V₂Pd₃ (space group I4/mmm, no. 139) | r2SCAN meta-GGA | N_3d(E_F) of V in states/(eV·V atom) 1.64 | N_4d(E_F) of Pd in states/(eV·Pd atom) 0.45
ScHf₄P₅ (space group R3̄m, no. 166) | r2SCAN meta-GGA | density of electronic states at ε_F 0.35 per eV per atom
YTaO2(TeO3)2 (space group Cmce) | r2SCAN meta-GGA | average QTAIM charge of Y 2.33 e | average QTAIM charge of Ta 3.04 e | average QTAIM charge of Te 2.42 e | average QTAIM charge of O -1.28 e
Sr₂CaZnN (space group P4/mmm, no. 123) | r²SCAN+rVV10 | color coordinate L* 58 | colour parameter a* -6 | b* -8 | C* 10
Ag3Zn3Ga (space group P-1) | r2SCAN meta-GGA | ΔE_f 0.00 eV atom⁻¹
Cu₂Ag₂Zn₃ (space group C2/m, no. 12) | r2SCAN meta-GGA (remark: metallic, and in good metals electrons carry most of the heat) | bulk-to-shear modulus ratio 3.92 | speed of longitudinal sound waves 4.18 km s⁻¹ | shear wave velocity 1.82 km s⁻¹ | Debye-averaged speed of sound 2.06 km s⁻¹ | Debye temperature 254 K | theoretical minimum κ_L 0.75 W/(m·K)
Na₃Np₂SbTe₆ (space group C2/m, no. 12) | r²SCAN+rVV10 | b-axis hole mass m_h,b 3.4 mₑ | hole effective mass at 4° from the a axis 6.2 mₑ | hole effective mass at 4 degrees from the direction perpendicular to the ab plane 12 mₑ
Sc₂ZrGaO (space group P4/mmm, no. 123) | r2SCAN meta-GGA | Ga 4p electron count per atom (filled states) 2.6 | centroid of the occupied Ga 4p PDOS (E_F = 0) -2.50 eV | O 2p electron count per atom (filled states) 4.9 | centroid of the occupied O 2p PDOS (E_F = 0) -7.35 eV
LiCm₂IrO₆ (space group P2₁/c, no. 14), 193Ir Mössbauer spectroscopy | r2SCAN meta-GGA | Ir Mössbauer shift δ (w.r.t. Ir metal) -0.13 mm/s
TaPdAl₂ (space group P4/mmm, no. 123) | r2SCAN meta-GGA | modulus of the palladium nuclear quadrupole coupling e²Qq/h 100 MHz | highest NQR transition frequency for Pd 30.0 MHz | electric field gradient V_zz at Al -1.03 ×10²¹ V/m² | quadrupole asymmetry parameter for aluminum 0.00 | modulus of the aluminum nuclear quadrupole coupling e²Qq/h 3.66 MHz | highest NQR transition frequency for Al 1.10 MHz
Sc₆P₂Se₃S (space group C2/m, no. 12) | r2SCAN meta-GGA | elastic stiffness constant C46 -8.8 GPa
CrB4 (space group Immm) | r2SCAN meta-GGA | color coordinate L* 73 | colour parameter a* 0.00 | b* -1 | C* 1